First-principles data

reaction MoCp(CO)2(NO)* + O* → Mo(cyclo[CCHCHCHCH])(CO)2(NO)* + OH* on Mo(321) precovered with 10.8 O per nm², A = 1.67 nm² / rev-vdW-DF2 (remark: this method missed its lab check on clean surfaces' barriers; the clean surface's cell may differ in width) / change in apparent activation energy relative to the clean surface, both measured from the gas phase: 4.56 eV
Ru(acac)3* → Ru(acac)2* + acac* on Zn-precovered Ru(0001) (15.7 Zn/nm²), 1.59 nm² cell, acac: acetylacetonate / r²SCAN+rVV10//rev-vdW-DF2 (remark: the same calculation in rev-vdW-DF2 missed its lab check on clean surfaces' barriers; DFT didn't follow the whole path; it binds differently on the clean surface; the clean surface's value is doubtful) / change in apparent activation energy relative to the clean surface, both measured from the gas phase: 3.15 eV
the reaction Co(Me-amd)2* → Co(CH3NC(CH2)NCH3)(Me-amd)* + H* on Si-terminated CoSi2(111) precovered with 8.1 Cl per nm², 1.49 nm² cell, Me-amd: N,N'-dimethylacetamidinate / RPBE//rev-vdW-DF2 (remark: the surface itself rearranges; the clean surface was searched harder than the layer; it binds differently on the clean surface) / change in apparent activation energy relative to the clean surface, both measured from the gas phase: 3.45 eV
reaction Ir(MeCp)(cod)* → Ir(cod)* + (MeCp)* on Ir(211) precovered with 7.7 O per nm², 1.82 nm² cell, cod: 1,5-cyclooctadiene / rev-vdW-DF2 (remark: this method missed its lab check on clean surfaces' barriers; it binds differently on the clean surface) / change in apparent activation energy relative to the clean surface, both measured from the gas phase: 1.99 eV
surface reaction AlH(CH3)2* → Al(CH3)2* + H* over Al-terminated RuAl(100) with a preadsorbed cyclopentadienyl density of 3.1 per nm², A = 1.61 nm² / optB88-vdW//rev-vdW-DF2 (remark: the same calculation in rev-vdW-DF2 missed its lab check on clean surfaces' barriers; it binds differently on the clean surface; the clean surface's cell may differ in width) / change in apparent activation energy relative to the clean surface, both measured from the gas phase: 0.82 eV
reaction Rh(C2H4)2(Cp)* + H* → Rh(C2H4)2* + CpH* on Rh(211) precovered with 11.2 H per nm², A = 1.78 nm² / RPBE//rev-vdW-DF2 (remark: only an estimate, as no saddle converged; the clean surface's cell may differ in width; the clean surface's value is doubtful; it binds differently on the clean surface) / change in apparent activation energy relative to the clean surface, both measured from the gas phase: 0.89 eV
dissociation of adsorbed SiHCl3 into adsorbed SiCl3 and H on CO-precovered Co/Si-terminated CoSi(100) (3.4 CO/nm²), A = 1.17 nm² / r²SCAN+rVV10//rev-vdW-DF2 (remark: the same calculation in rev-vdW-DF2 missed its lab check on clean surfaces' barriers; an earlier saddle may be higher; the slab's lower magnetic state isn't used; the clean surface's value is doubtful) / change in apparent activation energy relative to the clean surface, both measured from the gas phase: 0.17 eV
SiH3Cl* → SiH3* + Cl* on a NiSi(111) slab (Ni/Si-terminated) with a preadsorbed EtCp coverage of 1.9 nm⁻², A = 1.54 nm² / r²SCAN+rVV10//rev-vdW-DF2 (remark: the same calculation in rev-vdW-DF2 missed its lab check on clean surfaces' barriers; the clean surface was searched harder than the layer; it binds differently on the clean surface; the clean surface's cell may differ in width) / change in apparent activation energy relative to the clean surface, both measured from the gas phase: -0.55 eV
reaction Ni(EtCp)2* → Ni(EtCp)* + (EtCp)* on Al/Ni-terminated NiAl(110) precovered with 4.9 C2H5 per nm², A = 1.64 nm² / RPBE//rev-vdW-DF2 (remark: only an estimate, as no saddle converged; the clean surface's value is doubtful) / change in apparent activation energy relative to the clean surface, both measured from the gas phase: 2.01 eV
surface reaction SiHCl3_ad → SiCl3_ad + H_ad on Si-terminated NbSi2(10-12) in the presence of 5.2 coadsorbed I per nm², A = 1.53 nm² / RPBE//rev-vdW-DF2 (remark: the clean surface's value is doubtful; it binds differently on the clean surface) / change in apparent activation energy relative to the clean surface, both measured from the gas phase: 1.02 eV